| compound | system | functional | remark | result |
|---|---|---|---|---|
| NHN on Ir(211) | - | rev-vdW-DF2 | this method missed its lab check | ΔE_f [NH3(g)/H2(g) reference] 0.88 eV |
| an interstitial O2 molecule in amorphous InGaZnO4 (cooled at 3 K/ps) | at a site beside a void where it rests at charge 0 as a triplet O2 molecule, with O bonded to no metal, and O bonded to no metal, Fermi level at the conduction band minimum, against O2 gas | HISS | a learned potential made the glass; not checked against measurements, and a related check on crystals missed; without dispersion; one site in one model | defect formation energy, q = 0 0.84 eV; defect formation energy, q = -1 -0.18 eV; defect formation energy, q = -2 -0.90 eV |
| N on O's site in amorphous In-Ga-Zn oxide (In:Ga:Zn = 1:1:2) | mean over sites, Fermi level at the conduction band minimum, against ½N2 and ½O2 | HISS | a learned potential made the glass; not checked against measurements, and a related check on crystals missed | defect formation energy, q = +1 6.40 eV; defect formation energy, q = -1 3.47 eV |
| atomic H adsorbed on Ru(0001) precovered with 3.9 C2H5 per nm² | 1.02 nm² cell | optB88-vdW//rev-vdW-DF2 | the same calculation in rev-vdW-DF2 missed its lab check on clean surfaces | reaction energy of formation from gaseous H2 -0.43 eV; change in adsorption energy relative to the clean surface (positive = weaker binding) 0.12 eV |
| CH3CNHCH3 adsorbed on Ni-terminated δ-Ni2Si(100) (axes b < a < c) | - | RPBE//rev-vdW-DF2 | the same calculation in rev-vdW-DF2 missed its lab check | formation energy w.r.t. CH4(g) + NH3(g) + H2(g) 3.45 eV |
| H_i near the a-HfO2/a-InGaZnO4 interface | 1.0 Å from interface 1 in a-InGaZnO4, bonded to 1 O for q = +1 and to 1 In + 1 Zn for q = -1, E_F at the VBM of a-InGaZnO4, relative to H2 molecules | r2SCAN | one site in one model; not checked against measurements | formation energy (q = +1) -2.29 eV; formation energy (q = -1) 2.94 eV |
| SiHI/NbSi2(10-12) (Si-terminated) | - | rev-vdW-DF2 | this method missed its lab check | formation energy w.r.t. SiH4(g) + HI(g) + H2(g) -1.77 eV |
| H_i near the a-Al2O3/a-InGaZn4O7 interface | 3.9 Å from interface 2 in a-InGaZn4O7, bonded to 1 O for q = +1 and to 1 In + 1 Zn for q = -1, E_F at the VBM of a-InGaZn4O7, relative to H2 molecules | r2SCAN | one site in one model; includes a wider rearrangement of the stack; its depth differs with its charge; not checked against measurements | formation energy (q = +1) -1.52 eV |
| cyclo-BBB_ads at the Rh(211) surface | - | rev-vdW-DF2 | this method missed its lab check | ΔE_f [BH3(g)/H2(g) reference] -4.13 eV |
| adsorbed H atom on O-precovered Mo(110), O precoverage 15.2 × 10¹⁴ cm⁻² | slab cell with a surface area of 1.12 nm² | RPBE//rev-vdW-DF2 | the same calculation in rev-vdW-DF2 missed its lab check on clean surfaces; the surface itself rearranges | reaction energy of formation from gaseous H2 0.34 eV; change in adsorption energy relative to the clean surface (positive = weaker binding) 0.92 eV |
| MoBr2 adspecies on the Si termination of tetragonal MoSi2(112) | - | RPBE//rev-vdW-DF2 | the same calculation in rev-vdW-DF2 missed its lab check | formation energy, ΔE_form, using solid Mo, HBr gas and H2 gas as references -2.59 eV |
| an interstitial O2 molecule in amorphous In-Ga oxide (In:Ga = 1:1) | at a site beside a void where it rests at charge 0 as a triplet O2 molecule, with O bonded to no metal, and O bonded to In at 2.44 Å, Fermi level at the conduction band minimum, against O2 gas | DD-PBE0 | a learned potential made the glass; not checked against measurements, and a related check on crystals missed; without dispersion; one site in one model | defect formation energy, q = 0 1.31 eV; defect formation energy, q = -1 -0.23 eV; defect formation energy, q = -2 -1.11 eV |
| atomic C adsorbed on Si-terminated tetragonal WSi2(112) | - | optB88-vdW//rev-vdW-DF2 | the same calculation in rev-vdW-DF2 missed its lab check; the surface itself rearranges | ΔE_f [CH4(g)/H2(g) reference] 2.09 eV |
| one N atom replacing one O atom in amorphous Ga-Zn oxide (Ga:Zn atomic ratio 2:1) | O site originally coordinated by two Ga (1.85, 1.92 Å) and two Zn (2.20, 2.24 Å), Fermi level at the CBM, relative to ½N2 and ½O2 | HSE06 | a learned potential made the glass; not checked against measurements, and a related check on crystals missed; a single hole may be bound too weakly; one site in one model; may include the glass's own relaxation | defect formation energy, q = 0 4.83 eV |
| one N atom replacing one O atom in amorphous Ga-Zn oxide (Ga:Zn atomic ratio 1:5) | O site whose first shell was Zn at 1.90, 1.95, 1.99 and 2.06 Å, electron chemical potential at the CBM, atomic chemical potentials set by ½N2 and ½O2 | r2SCAN | a learned potential made the glass; not checked against measurements, and a related check on crystals missed; one site in one model | defect formation energy, q = -1 3.79 eV |
| O vacancy near an interface of the HfO2/SiO2/Si(001) stack | 0.2 Å into the Si from interface 4, the lower (001) face of Si against SiO2, at a site bonded to 2 Si, Fermi level at the VBM of Si, against O2 molecules | HSE06 | one site in one model; not checked against measurements | formation energy (q = 0) 4.50 eV; formation energy (q = -1) 7.14 eV; formation energy (q = -2) 8.44 eV |
| O vacancy holding one H in amorphous Ga-Zn oxide (Ga:Zn = 5:1) | site mean, E_F set to the CBM, μ values = ½E(O2) and ½E(H2) | r2SCAN | a learned potential made the glass; not checked against measurements | defect formation energy, q = +1 4.00 eV; defect formation energy, q = -1 4.68 eV |
| Mo vacancy (V_Mo) in amorphous Mo2C | sample mean, one value per site | r2SCAN | not checked against measurements; a learned potential made the glass; sites were chosen for an easy hop of the host's atom | energy of formation with respect to bulk Mo 1.91 eV |
| Cl on O's site in amorphous In-Ga-Zn oxide (In:Ga:Zn = 1:2:1) | at an O site originally bonded to Zn at 1.99 Å, In at 2.16 Å, Ga at 2.18 Å, In at 2.23 Å, Fermi level at the conduction band minimum, against ½Cl2 and ½O2 | HISS | a learned potential made the glass; not checked against measurements; one site in one model | defect formation energy, q = +1 2.30 eV |
| self-trapped holes (a peroxide at charge +2) in amorphous In-Ga-Zn oxide (In:Ga:Zn = 2:1:2) | mean over sites at the top of the valence band, Fermi level at the conduction band minimum, against the perfect film | HISS | a learned potential made the glass; not checked against measurements, and a related check on crystals missed | defect formation energy, q = +2 3.94 eV |
| CHNH2/TaSi2(10-12) (Si-terminated) | - | optB88-vdW//rev-vdW-DF2 | the same calculation in rev-vdW-DF2 missed its lab check; the surface itself rearranges | formation energy w.r.t. CH4(g) + NH3(g) + H2(g) 0.75 eV |
| TiHN adsorbed on the N/Ti termination of TiN(100) | - | RPBE//rev-vdW-DF2 | the same calculation in rev-vdW-DF2 missed its lab check | formation energy, ΔE_form, using solid Ti, NH3 gas and H2 gas as references 0.80 eV |
| near-interface V_N in a SiO2/Si3N4 stack | 1.1 Å from interface 1 in a-SiO2, coordinated by 3 Si, E_F at the a-Si3N4 VBM, chemical potential referenced to N2 molecules | HSE06 | one site in one model; the defect moves or rebonds away from this site; not converged with the cell's size; not checked against measurements | formation energy (q = +1) 0.64 eV |
| Ni(cyclo[C(CHCH3)CHCHCHCH]) adsorbed on Ni(111) | - | RPBE//rev-vdW-DF2 | the same calculation in rev-vdW-DF2 missed its lab check | formation energy, ΔE_form, using solid Ni, CH4 gas and H2 gas as references 9.26 eV |